Calculated properties

formula & space group & theory & remark & ΔE$_{f}$ [eV/atom] \\
\hline
KRuSe$_{2}$ & #160 & r2SCAN & - & -0.63 \\
Ti3C & Cmcm & PBEsol & - & -0.41 \\
ThAg$_2$Br$_6$ & P$\bar{3}$1m, No. 162 & BEEF-vdW & - & -1.34 \\
Y$_{2}$TiNiCu$_{2}$Al$_{3}$ & #38 & PBEsol & - & -0.44 \\
MgLaAl$_{2}$ & #123 & SCAN & - & -0.25 \\
CsHg$_{2}$GaSe$_{4}$ & #23 & r2SCAN+D4 & doubtful: it includes the strain energy of another functional's geometry & -0.69 \\
Cs$_{2}$Ge$_{2}$O$_{3}$ & #166 & HSE06 & - & -1.40 \\
ZrNbCO & #123 & MACE-MPA-0 (machine-learned potential) & - & -1.51 \\